Q: What does one-shot HSE06 on r²SCAN+rVV10 orbitals and geometries give for an unsupported (100) nanosheet comprising 8 cationic layers of t-Hf0.5Zr0.5O2 (P42/nmc) (indexed using lattice parameters 3.6, 3.6 and 5.2 Å, alternating planes of hafnium and zirconium, uptake of 2 H2O per 37 Å² cell on each face) (remark: the same calculation in r2SCAN+rVV10 missed its lab check; the bare film is only metastable)?
A: The mean H2O uptake energy per molecule, relative to the adsorbate-free film (negative if downhill) is -1.636 eV.

Q: What does PBEsol on r²SCAN+rVV10 geometries give for an unsupported (001) nanosheet comprising 6 cationic layers of t-ZrO2 (P42/nmc) (hkl in the 3.6 × 3.6 × 5.2 Å cell setting, 1 HCl/26 Å² adsorbed on each face) (remark: not checked against measurements; the film left that phase as it relaxed, and what it became depends on the search; the bare film is only metastable)?
A: The mean HCl uptake energy per molecule, relative to the adsorbate-free film (negative if downhill) is -1.797 eV.